Simulation summary

Crystal & Space group & Method & Result \\
\hline
Ca2CuTeO6 & No. 14 & r2SCAN+U & maximum integrated spin magnetization within an atomic sphere 0.73 μ_B; mean spin splitting ⟨ΔE_s⟩ of the filled bands (topmost 1 eV) 0.018 eV; average spin splitting within 1 eV above the conduction band minimum 0.004 eV; E(best non-AM order) − E(best AM order) -0.2 meV per magnetic atom \\
Ta8Nb3 & C2/m & r2SCAN meta-GGA & reflectance dip wavelength 560 nm; reflectance at the local minimum of the reflection spectrum 39 % \\
V2Ga5 & No. 127 & r2SCAN meta-GGA & logarithmic derivative of the magnetic moment with respect to volume 1.82; incompressibility K 106 GPa \\
EuAu3 & No. 63 & r2SCAN meta-GGA & N(E_F) with SOC 0.71 per eV per atom \\